Calculated properties

* isolated neutral S–Ar diatomic system, lowest electronic state found, relative to the separate atoms: scalar-relativistic PBE0 (remark: not checked against measurements) interaction energy ΔE<sub>int</sub> at 1.6 Å 5.496 eV, interaction energy ΔE<sub>int</sub> at 1.8 Å 2.579 eV, interaction energy ΔE<sub>int</sub> at 2 Å 1.566 eV, interaction energy ΔE<sub>int</sub> at 2.2 Å 1.313 eV, interaction energy ΔE<sub>int</sub> at 2.4 Å 0.732 eV, interaction energy ΔE<sub>int</sub> at 2.6 Å 0.358 eV
* restructured a-Al<sub>2</sub>O<sub>3</sub> with F after substituting 2 F for each of 0.9 O atoms per nm², reaction O(surface) + 2 HF(g) → 2 F(surface) + H2O(g), 1.11 nm² cell: r2SCAN+rVV10 (remark: not checked against measurements; one patch of a glass that a learned potential made) mean ΔE<sub>rxn</sub> from zero up to this coverage -1.57 eV
* reaction Mo(CH2CHCH2)Cp(CO)* → MoCp(CO)* + CH2CHCH2* on Mo(321): harmonic transition-state theory on RPBE//rev-vdW-DF2 base-10 logarithm of the forward reaction rate constant in s⁻¹ at 200 °C 8.7, base-10 logarithm of the forward reaction rate constant in s⁻¹ at 300 °C 9.5, base-10 logarithm of the forward reaction rate constant in s⁻¹ at 400 °C 10.1, lg(k<sub>rev</sub>/s⁻¹) at 300 °C, site-normalised, unit coverages 0.1
* amorphous multicomponent oxide with In, Ga and Zn cations in a mole ratio of 10:1:1, H atom (neighbours In at 1.80 Å (which has 4 O), In at 2.12 Å (5 O); nearest O at 2.27 and 2.66 Å) at an O vacancy holding one H (charge -1; as H on metal; the missing O was bonded to 4 In; nearest metals In at 1.7 Å, In at 1.9 Å, In at 2.2 Å, In at 3.1 Å and In at 3.7 Å): r²SCAN (remark: such values missed their lab check, which had only other elements; a learned potential made the glass; it may ionize in a larger cell; metals trap two of the electrons, and in HSE06 such forms are almost never as stable as charge +1) C_Q(²H) 0.064 MHz, quadrupolar asymmetry 0.10
* Sb-doped β-Ga<sub>2</sub>O<sub>3</sub> (C2/m, 1.67% of Ga sites substituted, 6.3×10²⁰ cm⁻³), periodic array of neutral dopants, site beside 6 O, at the undoped r2SCAN lattice, site symmetry m, no spin-orbit coupling: TASK on r2SCAN geometries (remark: not checked against measurements; another form is close in energy, and other methods may prefer it) valence-band shift ΔE<sub>v</sub> relative to the undoped crystal, aligned at the host cores -0.010 eV, remaining spectral weight at the top of the valence band 98 %, percentage contribution of antimony to the valence band maximum (VBM) 0.1 %
* gaseous InMe(acac), name: (acetylacetonato)(methyl)indium: binary-encounter-Bethe (BEB) theory on Hartree-Fock orbitals with an ωB97M-V threshold (remark: not checked against measurements) total cross section for ionization by electron impact at 50 eV 18.9 Å², total cross section for ionization by electron impact at 70 eV 20.4 Å², total cross section for ionization by electron impact at 100 eV 20.3 Å², total cross section for ionization by electron impact at 200 eV 16.7 Å², total cross section for ionization by electron impact at 500 eV 10.1 Å², total cross section for ionization by electron impact at 1000 eV 6.23 Å²
* the gas-phase reaction Ag(hfac)(OH2) → Ag(hfac) + H2O, hfac: hexafluoroacetylacetonato: a collision-limit estimate on r2SCAN-D4//PBE0-D3(BJ) (remark: not checked against measurements) log10 of an upper bound on the high-pressure rate constant in s⁻¹ at 200 °C 9.1, log10 of an upper bound on the high-pressure rate constant in s⁻¹ at 300 °C 10.4, log10 of an upper bound on the high-pressure rate constant in s⁻¹ at 400 °C 11.3
* SiCl<sub>4</sub>/Si(100)-(2×1) with OH and H on opposite ends of each dimer and every OH on the same side of the row, coverage 0.85 per nm², intact: r2SCAN+rVV10 (remark: not checked against measurements) adsorption energy, negative when adsorption is favourable -0.36 eV
* free-standing 2H-WSe<sub>2</sub> monolayer with Cl replacing one Se atom and a neighbouring Se atom missing from the same plane: rev-vdW-DF2 (remark: not checked against measurements) formation energy of the neutral defect relative to gas-phase Cl<sub>2</sub> and solid Se 3.27 eV
* free-standing (0001) film of 4 cation layers cut from hexagonal (P-3m1) La2O3, indexed on a 3.9 × 3.9 × 6.1 Å cell, at +2% biaxial strain, bare: r2SCAN+rVV10 (remark: not checked against measurements) average bond length in cation layer 1 from the surface (averaged over both surfaces) 2.472 Å, average bond length in cation layer 2 from the surface (averaged over both surfaces) 2.472 Å
* gallium mononitride, Va<sub>N</sub>-Sc<sub>Ga</sub> pair, net spin 1 μB at charge +2 and 0 μB at charge +1: HISS + one-dimensional multiphonon theory with HSE06 coupling (remark: such values missed their lab check badly, and real capture can be far faster) direct nonradiative multiphonon hole capture cross section at room temperature, initial charge state +1 8.7e-17 cm²
* reaction Ta(N(CH3)2)2(NH3)* → Ta(N(CH3)2)2(NH2)* + H* on N-terminated ε-TaN(10-11): RPBE//rev-vdW-DF2 activation barrier relative to the adsorbed reactant 0.72 eV
* Pd adatom on the Pd-terminated (10-11) surface of Fe<sub>2</sub>P-type Pd<sub>2</sub>Si, ideal cut, lowest-energy termination: r²SCAN (remark: not checked against measurements; the crystal distorts easily, so it may depend on the cell) effective formation energy E<sub>f</sub>,eff at T = 300 °C, referenced to the stoichiometric bulk 0.16 eV
* +2 charged peroxide defect (self-trapped holes) in amorphous InGaZnO<sub>4</sub> with a low density of 5.24 g cm⁻³, mean over sites at the top of the valence band: HSE06 (relaxed in HSE06) (remark: a learned potential made the glass; not checked against measurements, and a related check on crystals missed) defect correlation energy U_eff -0.74 eV
* In2O3 (Ia-3) with Nb on 3.12% of the In sites (9.5×10²⁰ cm⁻³), periodic array of neutral dopants, site beside 6 O, at the undoped r2SCAN lattice, site symmetry 2, no spin-orbit coupling: TASK on r2SCAN geometries (remark: not checked against measurements; another form is close in energy, and other methods may prefer it; its carriers are neither clearly free nor bound) valence-band shift ΔE<sub>v</sub> relative to the undoped crystal, aligned at the host cores -0.081 eV, remaining spectral weight at the top of the valence band 90 %, percentage contribution of niobium to the valence band maximum (VBM) 0.0 %, shift of the conduction band minimum on doping, referenced to the host atomic cores -0.053 eV, spectral weight retained by the conduction band edge 98 %, niobium character of the conduction band edge 0.5 %
* monoclinic hafnium(IV) oxide, F<sub>i</sub>-Al<sub>Hf</sub> pair, charge -1, spin 1/2, about C1 symmetry, nucleus: Hf with 7 O at 2.08 to 2.28 Å and 1 F at 2.12 Å, 2.19 Å from the atom with the most spin: r2SCAN on HSE06 geometries (remark: this charge is never the stable one) N↑ − N↓ in the atom's Voronoi cell -0.012 electrons